{"compound": "Au4In3Sn", "space_group": "Pmm2", "method": "GGA-PBE", "lattice parameter a [angstrom]": 3.817, "b lattice parameter [angstrom]": 4.309, "lattice parameter c [angstrom]": 10.76}
{"compound": "InAlO3", "space_group": "Cc", "system": "(010) surface, 12.1 Å film", "method": "GGA-PBEsol", "electron affinity [eV]": 4.46}
{"compound": "SnGe4Si", "space_group": "C2", "system": "neutral Li interstitial, 24-atom cell, from the pure elements", "method": "r²SCAN", "remark": "doubtful: it includes the strain energy of another functional's geometry", "energy of formation [eV]": 0.32}
{"compound": "InGa5As5Sb", "space_group": "P3m1", "system": "neutral Sb-on-Ga antisite (site 5 of 5), 36-atom cell", "method": "r²SCAN", "average outward relaxation of the first-neighbor shell around the defect [angstrom]": 0.273, "largest displacement magnitude among host-lattice atoms [angstrom]": 0.306}
{"compound": "Y2O3", "space_group": "Pbcn", "method": "PBE0", "theoretical bandgap energy [eV]": 6.74, "measured": "Y2O3 (Ia-3): band gap = 5.6 eV (approximate value)"}
{"compound": "fluorite-type TiH2", "system": "oxygen at the hydrogen position, 1 of 16 replaced", "method": "r²SCAN", "energy of substitution [eV]": -3.58}
{"compound": "ReP3", "space_group": "Pnma", "method": "GGA-PBE", "lattice parameter a [angstrom]": 15.45, "b lattice parameter [angstrom]": 3.147, "lattice parameter c [angstrom]": 5.163, "mass density [g/cc]": 7.386, "mean nearest-neighbor separation [angstrom]": 2.263, "smallest interatomic separation [angstrom]": 2.220, "measured": "ReP3 (phase not stated): density = 7.3 g/cm³ (pycnometer)"}
{"compound": "Pb3Sn2S5", "space_group": "C2/m", "system": "neutral lead vacancy (site 2 of 2), 30 atoms per supercell, pure elements as reference", "method": "PET-OMAD-S (machine-learned potential)", "energy of formation [eV]": 1.13}